Calculated properties

monoclinic Ge3SSeTe (Cm), (010) facet, 6.0 Å thick film
functional: rev-vdW-DF2
E_vac − E_CBM: 4.54 eV

tetragonal CsTlClI (P4mm), (110) facet, 10.3 Å thick film
functional: r2SCAN+D3(BJ)
E_vac − E_CBM: 1.89 eV

rhombohedral Cd2SSe (R-3m), (11-20) facet, 4.0 Å thick film
functional: PW91
E_vac − E_CBM: 4.10 eV

trigonal potassium platinum carbide K2PtC2 (P-3m1), (11-20) facet, 7.6 Å thick film
functional: DFT (LDA)
E_vac − E_CBM: 2.24 eV

orthorhombic MoReS2Te2 (Imm2), (110) facet, 10.0 Å thick film
functional: RPBE
E_vac − E_CBM: 4.25 eV

CrCl3 (C2/m), sheet, 2 layers
functional: rev-vdW-DF2
E_vac − E_CBM: 5.05 eV

trigonal Al3NPAs (P3m1), (11-20) facet, 7.3 Å thick film
functional: DFT-PBEsol
E_vac − E_CBM: 4.06 eV

monoclinic GeSi2N4 (P2_1/m), (010) facet, 7.4 Å thick film
functional: DFT (r2SCAN)
E_vac − E_CBM: 4.78 eV

calcium chloride CaCl2, (111)-cut slab, ≈8 Å thick, Cl → F substitution at the outermost Cl sites
functional: DFT-PBEsol
E_vac − E_CBM: 1.53 eV

β-ThCl4, (110) facet, 11.9 Å thick film
functional: DFT-PBEsol
E_vac − E_CBM: 4.45 eV

BN, S-on-N substitution (S(N)) in a sheet, 1/16 substitution
functional: PBE0+D4
remark: doubtful
E_vac − E_CBM: 1.56 eV

cubic Cs3AlF6, (110) facet, 13.0 Å thick film
functional: DFT (r2SCAN)
E_vac − E_CBM: 0.90 eV

zinc-blende AlP (F-43m), (110) surface, 7.8 Å film
functional: PBE0@PBE
E_vac − E_CBM: 3.80 eV

wurtzite AlAs (P6_3mc), (11-20) facet, 8.0 Å thick film
functional: r2SCAN+D3(BJ)
E_vac − E_CBM: 3.82 eV
observed: AlAs (F-43m): electron affinity 3.5 eV (300 K)

monoclinic Ga2Al2SiO8 (C2/m), (001) facet, 22.4 Å thick film
functional: r2SCAN+D4
E_vac − E_CBM: 4.38 eV

tetragonal Pb2SSe (P4/nmm), (100) facet, 8.5 Å thick film
functional: DFT (LDA)
E_vac − E_CBM: 3.75 eV

α-Ga2O3 (R-3c), (0001) surface, 6.8 Å film
functional: DFT-PBE
E_vac − E_CBM: 4.18 eV
observed: Ga2O3 (C2/m): electron affinity 4 eV (approximate)

rhombohedral SiGe (R3m), (11-20) facet, 6.0 Å layer with hydrogen surface passivation
functional: DFT-PBE
E_vac − E_CBM: 3.30 eV

rhombohedral indium gallium selenide InGaSe2 (R3m), two-dimensional (2D) nanosheet, 1-layer
functional: revTPSS
remark: doubtful
E_vac − E_CBM: 4.18 eV

Si2N2O (Cmc21), (010) surface, 5.5 Å film
functional: DFT (LDA)
E_vac − E_CBM: 3.99 eV

alpha-CsReO4, (001) facet, 7.3 Å thick film
functional: DFT-PBEsol
E_vac − E_CBM: 2.98 eV

tetragonal Sc2BiO4Br (P4/mmm), (101) facet, 10.8 Å thick film
functional: DFT (r2SCAN)
E_vac − E_CBM: 2.73 eV

SbAs3N4, two-dimensional (2D) nanosheet
functional: SCAN
remark: doubtful
E_vac − E_CBM: 3.09 eV

cubic BAs (F-43m), (110) surface, 10.2 Å film
functional: hybrid DFT (HSE06)
E_vac − E_CBM: 4.43 eV